Simulation summary

AlB2P2As [No. 119], biaxial ε∥ = +3%, (100) plane by DFT (PBEsol) -> ΔE vs. the undeformed cell 24.20 meV per atom, avg. in-plane stress (+ = tension) 8.287 GPa
MnCo2Ge [Fm-3m], +1.6% uniaxial strain along [111] by MACE-MPA-0 (machine-learned potential) -> ΔE vs. the undeformed cell 2.871 meV per atom, stress along the uniaxial loading direction (positive for tension) 4.742 GPa
cubic Na3Sb, +1% uniaxial deformation along [001], cell otherwise fixed by DFT (LDA) -> ΔE vs. the undeformed cell 0.219 meV per atom, stress along the uniaxial loading direction (positive for tension) 0.299 GPa
Sr2SeH2 [I4/mmm], +2.25% shear strain between [110] and [001] by DFT (r2SCAN) -> ΔE vs. the undeformed cell 0.552 meV per atom, tangential stress 0.390 GPa
stishovite (SiO2) [No. 136], [100] axis strained uniaxially by -3% by mBEEF -> ΔE vs. the undeformed cell 8.254 meV per atom, stress along the uniaxial loading direction (positive for tension) -10.98 GPa
T′-La2CuO4 [No. 139], biaxial ε∥ = -0.75%, (100) plane by CHGNet 0.3.0 (machine-learned potential) -> ΔE vs. the undeformed cell 0.716 meV per atom, avg. in-plane stress (+ = tension) -1.065 GPa
BaAg2Br8 [I422], +2% uniaxial strain along [110] by r2SCAN50+SOC (remark: doubtful: it relaxed to a cell whose proportions differ from the given one's by over 8%) -> ΔE vs. the undeformed cell 0.840 meV per atom, stress along the uniaxial loading direction (positive for tension) 0.390 GPa
ordered Ba0.25Sr0.5Ca0.25Te [No. 10], +1% (100) biaxial strain, out-of-plane dimension fixed by r2SCAN+SOC -> ΔE vs. the undeformed cell 1.852 meV per atom, avg. in-plane stress (+ = tension) 0.764 GPa
GaBP2 [No. 115], [001] axis strained uniaxially by -1% by WC -> ΔE vs. the undeformed cell 0.931 meV per atom, stress along the uniaxial loading direction (positive for tension) -1.848 GPa
ordered CdSn0.5Si0.5P2 [No. 82], biaxial ε∥ = +1.2%, (110) plane by DFT (r2SCAN) -> ΔE vs. the undeformed cell 2.870 meV per atom, avg. in-plane stress (+ = tension) 1.626 GPa
ordered Cs0.5Rb0.5VN2 [No. 216], +2% uniaxial deformation along [110], cell otherwise fixed by PET-OMAD-S (machine-learned potential) -> ΔE vs. the undeformed cell 3.601 meV per atom, stress along the uniaxial loading direction (positive for tension) 3.282 GPa
ordered Zr0.75Ti0.25O2 [No. 215], biaxial ε∥ = -0.8%, (001) plane by rigid-ion Morse (force field) -> ΔE vs. the undeformed cell 2.617 meV per atom, avg. in-plane stress (+ = tension) -4.808 GPa
wurtzite MgSe [No. 186], biaxial ε∥ = -1.2%, (10-10) plane by DFT (PBEsol) -> ΔE vs. the undeformed cell 1.487 meV per atom, avg. in-plane stress (+ = tension) -0.737 GPa
baddeleyite-type TiO2 [No. 14], +3% (001) biaxial strain, out-of-plane dimension fixed by PET-MAD-S 1.6 (machine-learned potential) -> ΔE vs. the undeformed cell 15.49 meV per atom, avg. in-plane stress (+ = tension) 7.338 GPa
Hf2SnSSe5 [No. 156], +2.4% uniaxial deformation along [11-20], cell otherwise fixed by rVV10 -> ΔE vs. the undeformed cell 4.892 meV per atom, stress along the uniaxial loading direction (positive for tension) 2.466 GPa
wurtzite GaN [P63mc], +2.4% uniaxial strain along [11-20], other dimensions held by PET-OMat-S (machine-learned potential) -> ΔE vs. the undeformed cell 7.026 meV per atom, stress along the uniaxial loading direction (positive for tension) 7.622 GPa
GeS2 [No. 122], biaxial ε∥ = +1.2%, (110) plane by DFT (r2SCAN) -> ΔE vs. the undeformed cell 1.019 meV per atom, avg. in-plane stress (+ = tension) 0.563 GPa
AsTe2 [No. 12], [001]–[010] shear strain: +1.5% by HISS -> ΔE vs. the undeformed cell 0.154 meV per atom, tangential stress 0.127 GPa
GeSb2Se4 [No. 166], -2.25% uniaxial deformation along [0001], cell otherwise fixed by DFT (LDA) -> ΔE vs. the undeformed cell 2.816 meV per atom, stress along the uniaxial loading direction (positive for tension) -1.745 GPa
diamond (C), [111] axis strained uniaxially by -1.2% by SCC-DFTB (tight binding) -> ΔE vs. the undeformed cell 3.573 meV per atom, stress along the uniaxial loading direction (positive for tension) -17.18 GPa
3R-WS2 [No. 160], +2.4% (0001) biaxial strain, out-of-plane dimension fixed by rev-vdW-DF2 -> ΔE vs. the undeformed cell 17.30 meV per atom, avg. in-plane stress (+ = tension) 6.493 GPa
AlBN2 [No. 6], [100] axis strained uniaxially by +2% by rev-vdW-DF2 -> ΔE vs. the undeformed cell 2.286 meV per atom, stress along the uniaxial loading direction (positive for tension) 4.103 GPa
Rb4SeTe [R-3m], -2.4% biaxial strain in the (11-20) plane by DFT (PBEsol) -> ΔE vs. the undeformed cell 3.845 meV per atom, avg. in-plane stress (+ = tension) -0.572 GPa
cristobalite-type AlPO4 [I-4], +0.75% uniaxial strain along [100] by DFT (LDA) -> ΔE vs. the undeformed cell 0.103 meV per atom, stress along the uniaxial loading direction (positive for tension) 0.256 GPa